SiO2 on a Si(001) substrate (model #3), Si dangling bond (backed by three Si, a centre of the Pb family) with B in place of the Si near the interface, at a depth of 0.9 Å in the Si from interface 1 / TASK (remark: one site in one model; shallow levels aren't counted) / stable charge state at the Si VBM 0.00 e / stable charge state with the Fermi level at the conduction band minimum of Si -1 e
interstitial hydrogen near the Si3N4/Si(001) heterointerface, depth 0.5 Å in Si (interface 1), bonded to 1 N in charge state +1 and to 1 Si in charge state -1 / HSE06 hybrid DFT (remark: one site in one model; shallow levels aren't counted; its depth differs with its charge) / stable charge state at the Si VBM 1 e / stable charge state with the Fermi level at the conduction band minimum of Si -1 e
Si dangling bond (backed by three Si) near the interface of HfO2/nitrided SiO2 on Si(001), depth 1.1 Å in the Si, upper (001) face against SiO2, interface 1 / HISS (remark: one site in one model; shallow levels aren't counted) / stable charge state at the Si VBM 1 e / stable charge state with the Fermi level at the conduction band minimum of Si -1 e